First-principles data

Within transition-state theory on r²SCAN+rVV10, the reaction Mo(CO)6 → Mo(CO)5* + CO* at a full inhibitor layer of trimethylamine (bound by NMe3 → C3H8N* + ½ H2; 3.3 per nm²) on bare (110) face of molybdenum (1.54 nm² cell, gas at 10 Pa) (remark: not checked against measurements; from a constrained structure, not a true saddle; the rate leaves out the wait in a deeper state, so may be far too fast; the top may be a constrained point on the way into the layer; with estimated vibrations) is found to have a log10(r_net / s⁻¹) per site at 150 °C, competing reactions neglected of 4.1, a log10(r_net / s⁻¹) per site at 250 °C, competing reactions neglected of 3.6 and a log10(r_net / s⁻¹) per site at 350 °C, competing reactions neglected of 2.9. The reaction O-[C3H9Si]* + RuCpEt(CO)2 → O-Ru(C5H5)(CO)2* + [C3H9Si]Et (RuCpEt(CO)2 = dicarbonyl(cyclopentadienyl)(ethyl)ruthenium) at a full inhibitor layer of (dimethylamino)trimethylsilane (bound by SiMe3(NMe2) + H* → SiC3H9* + C2H7N; 0.7 per nm²) on model SiOCH: methylated a-SiO2, 2.8 Si-CH3 nm⁻², 1.4 OH nm⁻² (1.45 nm² cell, gas at 10 Pa) was studied in transition-state theory on optB88-vdW//r²SCAN+rVV10 (remark: not checked against measurements; a higher saddle may lie on the way; a spectator ligand has slipped on or left its metal; one patch of a glass that a learned potential made; the slab may have a lower form; with estimated vibrations), where its log10(r_net / s⁻¹) per site at 150 °C, competing reactions neglected equals -35.1, its log10(r_net / s⁻¹) per site at 250 °C, competing reactions neglected equals -28.7 and its log10(r_net / s⁻¹) per site at 350 °C, competing reactions neglected equals -24.4. The reaction C5H15N2OSi* + H* → C5H16N2OSi at a full inhibitor layer of tris(dimethylamino)(methyl)silane (bound by SiMe(NMe2)3 + H* → SiC5H15N2* + C2H7N; 1.8 per nm²) on non-crystalline Al2O3 with 7.2 surface OH groups per square nanometer (1.11 nm² cell) was studied in transition-state theory on ωB97M-V//r²SCAN+rVV10 (remark: r2SCAN+rVV10 missed its lab check on layers' densities and losses; one patch of a glass that a learned potential made; the slab has a lower form), where its log10(r_net / s⁻¹) per site at 150 °C, competing reactions neglected equals -2.7, its log10(r_net / s⁻¹) per site at 250 °C, competing reactions neglected equals 1.7, its log10(r_net / s⁻¹) per site at 350 °C, competing reactions neglected equals 4.6 and its log10(r_net / s⁻¹) per site at 450 °C, competing reactions neglected equals 6.8. The reaction [C2H3O2]* + MoCl5 → Cl* + [C2H3O2]MoCl4* at a full inhibitor layer of acetic acid (bound by AcOH → C2H3O2* + ½ H2; 7.4 per nm²), less one molecule per cell, on bare (110) face of tungsten (1.48 nm² cell, gas at 10 Pa) was studied in transition-state theory on r²SCAN+rVV10 (remark: not checked against measurements; an upper limit; each molecule is taken to wait as the bound ion; from a constrained structure, not a true saddle; the adsorbed precursor is ionized, so this holds only at about one per cell; the final products' energy is unknown; the true top may be higher; with estimated vibrations), where its log10(r_net / s⁻¹) per site at 250 °C, competing reactions neglected equals -16.5, its log10(r_net / s⁻¹) per site at 400 °C, competing reactions neglected equals -10.3 and its log10(r_net / s⁻¹) per site at 550 °C, competing reactions neglected equals -7.4. The reaction C6H11O* + H2O → C6H12O + OH* at a full inhibitor layer of 3-hexyne (bound by hexyne + H* → C6H11*; 2.7 per nm²) on non-crystalline TiO2 with 4.1 surface OH groups per square nanometer (1.46 nm² cell, gas at 10 Pa) was studied in transition-state theory on rev-vdW-DF2//r²SCAN+rVV10 (remark: r2SCAN+rVV10 missed its lab check on layers' densities and losses; one patch of a glass that a learned potential made; the loss may only thin the layer), where its log10(r_net / s⁻¹) per site at 150 °C, competing reactions neglected equals -1.4, its log10(r_net / s⁻¹) per site at 250 °C, competing reactions neglected equals -1.1, its log10(r_net / s⁻¹) per site at 350 °C, competing reactions neglected equals -0.8 and its log10(r_net / s⁻¹) per site at 450 °C, competing reactions neglected equals -0.6. The reaction [C4H10O3P]H* + MoO2Cl2 → [C4H10O3P]MoOCl2(OH)* at a full inhibitor layer of butylphosphonic acid (bound by BuPO3H2 → PC4H10O3* + ½ H2; 5.7 per nm²) on bare (0001) face of ruthenium (1.57 nm² cell, gas at 10 Pa) was studied in transition-state theory on r²SCAN+rVV10 (remark: not checked against measurements; a chelated product may be lower; a product has no bond to the surface, and might desorb; an inhibitor lifts off the surface, over an unknown barrier; an unconfirmed saddle; its electronic state is in doubt; the adsorbed precursor is ionized, so this holds only at about one per cell; the product can fall back, so it assumes a further step that takes 1 s; the reference layer relaxed to a lower form; with estimated vibrations), where its log10(r_net / s⁻¹) per site at 250 °C, competing reactions neglected equals -15.4, its log10(r_net / s⁻¹) per site at 400 °C, competing reactions neglected equals -15.0 and its log10(r_net / s⁻¹) per site at 550 °C, competing reactions neglected equals -14.7. The reaction OH* + toluidine → C7H8N* + H2O (toluidine = p-toluidine) on non-crystalline HfO2 with 6.7 surface OH groups per square nanometer (1.19 nm² cell, gas at 10 Pa) was studied in transition-state theory on ωB97M-V//r²SCAN+rVV10 (remark: r2SCAN+rVV10 missed its lab check on sticking probabilities; one patch of a glass that a learned potential made; with estimated vibrations), where its log10(r_net / s⁻¹) per site at 150 °C, competing reactions neglected equals -7.0, its log10(r_net / s⁻¹) per site at 250 °C, competing reactions neglected equals -2.7, its log10(r_net / s⁻¹) per site at 350 °C, competing reactions neglected equals -1.5 and its log10(r_net / s⁻¹) per site at 450 °C, competing reactions neglected equals -1.1. Within transition-state theory on r²SCAN+rVV10, the reaction Hf(OtBu)4 → Hf(OtBu)3* + OtBu* (Hf(OtBu)4 = tetrakis(tert-butoxo)hafnium) at a full inhibitor layer of ethanol (bound by EtOH → C2H5O* + ½ H2; 4.7 per nm²), less one molecule per cell, on bare Cu(111) (1.48 nm² cell, gas at 10 Pa) (remark: not checked against measurements; a product has no bond to the surface, and might desorb; includes a rearrangement of the surface; the inhibitors move aside, over an unknown barrier; with estimated vibrations) is found to have a log10(r_net / s⁻¹) per site at 150 °C, competing reactions neglected of -11.3, a log10(r_net / s⁻¹) per site at 250 °C, competing reactions neglected of -10.0 and a log10(r_net / s⁻¹) per site at 350 °C, competing reactions neglected of -9.1. Within transition-state theory on r²SCAN+rVV10, the reaction [C6H6N]* + Mo(C6H6)2 → [C6H6N]Mo(C6H6)* + C6H6 at a full inhibitor layer of aniline (bound by aniline → C6H6N* + ½ H2; 4.5 per nm²) on bare TiN(100) surface (1.78 nm² cell, gas at 10 Pa) (remark: not checked against measurements; a structure isn't fully relaxed; from a constrained structure, not a true saddle; the final products' energy is unknown; with estimated vibrations) is found to have a log10(r_net / s⁻¹) per site at 150 °C, competing reactions neglected of -61.3, a log10(r_net / s⁻¹) per site at 250 °C, competing reactions neglected of -49.6 and a log10(r_net / s⁻¹) per site at 350 °C, competing reactions neglected of -41.5. Within transition-state theory on r²SCAN+rVV10, the reaction MoCl5 → MoCl4* + Cl* at a full inhibitor layer of (dimethylamino)trimethylsilane (bound by SiMe3(NMe2) + H* → SiC3H9* + C2H7N; 2.7 per nm²) on a-WO3 with 4.1 OH/nm² (W native oxide model) (1.46 nm² cell, gas at 10 Pa) (remark: not checked against measurements; a higher saddle may lie on the way; a surface atom is drawn up, over an unknown barrier; an unconfirmed saddle; one patch of a glass that a learned potential made; the product can fall back, so it assumes a further step that takes 1 s; with estimated vibrations) is found to have a log10(r_net / s⁻¹) per site at 250 °C, competing reactions neglected of -11.2, a log10(r_net / s⁻¹) per site at 400 °C, competing reactions neglected of -11.7 and a log10(r_net / s⁻¹) per site at 550 °C, competing reactions neglected of -12.0. Within transition-state theory on optB88-vdW//r²SCAN+rVV10, the reaction Mo(NMe2)4 → MoC8H24N4* (in which the surface's N-Si bond parts; Mo(NMe2)4 = tetrakis(dimethylamido)molybdenum) on amorphous Si3N4 with 4.3×10¹⁴ cm⁻² NH2 and 4.3×10¹⁴ cm⁻² NH (1.16 nm² cell, gas at 10 Pa) (remark: r2SCAN+rVV10 missed its lab check on sticking probabilities; a structure isn't fully relaxed; its edge-sharing tetrahedra may be unusually reactive; one patch of a glass that a learned potential made; other bonds change too; the adsorbed and transition states count from slightly different forms of the surface; the slab has a lower form; with estimated vibrations) is found to have a log10(r_net / s⁻¹) per site at 150 °C, competing reactions neglected of -9.3, a log10(r_net / s⁻¹) per site at 250 °C, competing reactions neglected of -8.0, a log10(r_net / s⁻¹) per site at 350 °C, competing reactions neglected of -7.2 and a log10(r_net / s⁻¹) per site at 450 °C, competing reactions neglected of -6.6. The reaction Hf(NMe2)4 → C8H23HfN4* + H* (by C-H scission; Hf(NMe2)4 = tetrakis(dimethylamido)hafnium) at a full inhibitor layer of aniline (bound by aniline → C6H6N* + ½ H2; 4.3 per nm²), less one molecule per cell, on bare NiAl(110) surface (0.92 nm² cell, gas at 10 Pa) was studied in transition-state theory on rev-vdW-DF2//r²SCAN+rVV10 (remark: not checked against measurements; a product has no bond to the surface, and might desorb; assumes that the H is carried off; crowded by its periodic images; with estimated vibrations), where its log10(r_net / s⁻¹) per site at 150 °C, competing reactions neglected equals -15.8, its log10(r_net / s⁻¹) per site at 250 °C, competing reactions neglected equals -14.0 and its log10(r_net / s⁻¹) per site at 350 °C, competing reactions neglected equals -12.8. Within transition-state theory on ωB97M-V//r²SCAN+rVV10, the reaction Si-H* + SiH4 → Si-SiH3* + H2 on H-passivated Si(110) with a single H bonded to every outermost Si atom (1.25 nm² cell, gas at 10 Pa) (remark: r2SCAN+rVV10 missed its lab check on sticking probabilities; a lower path may exist) is found to have a log10(r_net / s⁻¹) per site at 150 °C, competing reactions neglected of -30.3, a log10(r_net / s⁻¹) per site at 250 °C, competing reactions neglected of -24.0, a log10(r_net / s⁻¹) per site at 350 °C, competing reactions neglected of -19.7 and a log10(r_net / s⁻¹) per site at 450 °C, competing reactions neglected of -16.5. The reaction Ru(tmm)(CO)3 → Ru(tmm)(CO)2* + CO* (Ru(tmm)(CO)3 = tricarbonyl(trimethylenemethane)ruthenium) at a full inhibitor layer of trimethoxy(propyl)silane (bound by Si(nPr)(OMe)3 → SiC6H15O3* + ½ H2; 1.8 per nm²), less one molecule per cell, on bare Pt(111) (1.67 nm² cell, gas at 10 Pa) was studied in transition-state theory on rev-vdW-DF2//r²SCAN+rVV10 (remark: not checked against measurements; the product can fall back, so it assumes a further step that takes 1 s; with estimated vibrations), where its log10(r_net / s⁻¹) per site at 150 °C, competing reactions neglected equals -0.3, its log10(r_net / s⁻¹) per site at 250 °C, competing reactions neglected equals 0.0 and its log10(r_net / s⁻¹) per site at 350 °C, competing reactions neglected equals 0.3.